First-principles data

| Crystal | Symmetry | Case | Theory | Computed smallest direct gap [eV] | lab value |
|---|---|---|---|---|---|
| CdPb3Zn2O6 | Cmm2 | at the lattice parameters of CdSn3Zn2O6 | evGW@r2SCAN | 2.009 | - |
| hexagonal WO3 | P6/mmm | -1% biaxial strain in the (11-20) plane | DD-RSH-CAM | 2.809 | unstrained WO3 (P21/c): smallest direct gap = 3.5 eV (direct optical gap, photoelectrochemical) |